Simulation summary

Task: estimate the r²SCAN with a full core hole result for an O atom (neighbours Ga at 1.81 Å (which has 4 O), Ga at 1.95 Å (5 O), In at 2.22 Å (6 O); 2.66 Å from the defect) at an O vacancy (charge 0; the missing O was bonded to 1 In and 3 Ga; nearest metals Ga at 1.6 Å, Ga at 1.7 Å, Ga at 2.3 Å, In at 2.7 Å and Ga at 3.2 Å) in amorphous InGaO_x (In/Ga = 1/2) (remark: such values missed their lab check; a learned potential made the glass).
Answer: O K-edge XAS onset shift vs. the same atom in the defect-free structure -0.54 eV and O K-edge absorption centroid shift relative to the same atom without the defect -0.18 eV

Q: What does r²SCAN with a full core hole give for a hydroxyl's O at interstitial H (charge +1) in amorphous phase of In-Ga-Zn-O with 3:1:2 cation stoichiometry (remark: such values missed their lab check; a learned potential made the glass; some sites aren't minima in HSE06; some sites include a lasting rearrangement of the glass)?
A: The edge-onset shift of the O K-edge X-ray absorption, same atom with versus without the defect, mean over 3 sites bonded to 2 In is 1.86 eV, the site-averaged O K-edge onset shift ΔE$_{onset}$ for O bonded to 2 In and 1 Zn (9 sites, relative to the same atom in the defect-free cell) is 1.93 eV, the edge-onset shift of the O K-edge X-ray absorption, same atom with versus without the defect, mean over 6 sites bonded to 3 In is 2.00 eV, the first-moment (centroid) shift ΔE of the O K-edge absorption versus the same atom in the defect-free host, mean for 29 sites is 0.95 eV, the shift in the center of gravity of the O K-edge absorption spectrum relative to the same atom in the defect-free structure, lowest value among 29 sites is 0.60 eV and the ΔE$_{centroid}$ (O K-edge XAS, same atom with defect minus without, max over 29 sites) is 1.50 eV.

Task: estimate the r²SCAN with a full core hole result for an O atom (neighbours Ga at 1.83 Å (which has 4 O), Ga at 1.87 Å (4 O), Ga at 2.18 Å (6 O); 2.01 Å from the defect) at an O vacancy (charge +2; the missing O was bonded to 2 Ga and 1 Zn; nearest metals Zn at 1.6 Å, Ga at 2.2 Å, Ga at 2.6 Å, Zn at 3.2 Å and Ga at 3.3 Å) in amorphous GaZnO_x (Ga/Zn = 1/1) (remark: such values missed their lab check; a learned potential made the glass; includes a lasting rearrangement of the glass).
Answer: O K-edge XAS onset shift vs. the same atom in the defect-free structure 0.54 eV and O K-edge absorption centroid shift relative to the same atom without the defect -0.42 eV

Task: estimate the r²SCAN with half a core hole result for an O atom (neighbours Ga at 1.83 Å (which has 4 O), Ga at 1.91 Å (5 O), Zn at 1.91 Å (4 O); 1.79 Å from the defect) at an O vacancy (charge +2; the missing O was bonded to 1 In, 1 Ga and 1 Zn; nearest metals Zn at 1.7 Å, Ga at 1.9 Å, In at 2.3 Å, Ga at 3.5 Å and Ga at 3.8 Å) in amorphous phase of In-Ga-Zn-O with 2:3:1 cation stoichiometry (remark: such values missed their lab check; a learned potential made the glass).
Answer: O K-edge XAS onset shift vs. the same atom in the defect-free structure 0.71 eV and O K-edge absorption centroid shift relative to the same atom without the defect 0.29 eV

Task: estimate the r²SCAN with half a core hole result for an O atom (of a hydroxyl; neighbours In at 2.16 Å (which has 6 O), In at 2.20 Å (6 O), In at 2.36 Å (6 O); H at 0.975 Å; 0.98 Å from the defect) at interstitial H (charge +1; as a hydroxyl; nearest metals In at 2.5 Å, Zn at 2.6 Å, In at 2.6 Å, Zn at 2.7 Å and Zn at 2.8 Å) in amorphous phase of In-Ga-Zn-O with 2:1:3 cation stoichiometry (remark: such values missed their lab check; a learned potential made the glass).
Answer: O K-edge XAS onset shift vs. the same atom in the defect-free structure 2.37 eV and O K-edge absorption centroid shift relative to the same atom without the defect 1.76 eV

Task: estimate the r²SCAN with a full core hole result for an O atom (neighbours Zn at 1.91 Å (which has 3 O), Zn at 1.95 Å (4 O), Zn at 2.00 Å (4 O), Zn at 2.07 Å (5 O); 2.73 Å from the defect) at an O vacancy (charge 0; the missing O was bonded to 1 In and 3 Zn; nearest metals In at 1.9 Å, Zn at 2.0 Å, Zn at 2.5 Å, Zn at 2.6 Å and Zn at 3.3 Å) in amorphous In-Zn oxide (In:Zn = 1:2) (remark: such values missed their lab check; a learned potential made the glass; the structure isn't a minimum in HSE06; includes a lasting rearrangement of the glass).
Answer: O K-edge XAS onset shift vs. the same atom in the defect-free structure -0.06 eV and O K-edge absorption centroid shift relative to the same atom without the defect 0.01 eV

Q: What does r²SCAN with half a core hole give for an O atom (neighbours Ga at 2.08 Å (which has 4 O), In at 2.09 Å (5 O), In at 2.14 Å (5 O), In at 2.50 Å (6 O); 2.47 Å from the defect) at an O vacancy (charge +2; the missing O was bonded to 1 In, 1 Ga and 1 Zn; nearest metals Ga at 2.2 Å, In at 2.5 Å, Zn at 2.6 Å, In at 3.1 Å and Ga at 3.5 Å) in amorphous phase of In-Ga-Zn-O with 3:2:1 cation stoichiometry (remark: such values missed their lab check; a learned potential made the glass)?
A: The O K-edge XAS onset shift vs. the same atom in the defect-free structure is 0.01 eV and the O K-edge absorption centroid shift relative to the same atom without the defect is -0.13 eV.

Task: estimate the LAK with a full core hole on r²SCAN geometries result for an O atom (neighbours Ga at 1.90 Å (which has 4 O), Zn at 2.06 Å (4 O), In at 2.10 Å (4 O), In at 2.29 Å (5 O); 2.2 Å from the defect) at an O vacancy (charge +2; the missing O was bonded to 2 In, 1 Ga and 1 Zn; nearest metals In at 2.1 Å, Zn at 2.3 Å, Ga at 2.5 Å, In at 2.7 Å and In at 3.4 Å) in amorphous phase of In-Ga-Zn-O with 4:2:3 cation stoichiometry (remark: such values missed their lab check; a learned potential made the glass).
Answer: O K-edge XAS onset shift vs. the same atom in the defect-free structure 0.18 eV and O K-edge absorption centroid shift relative to the same atom without the defect -0.03 eV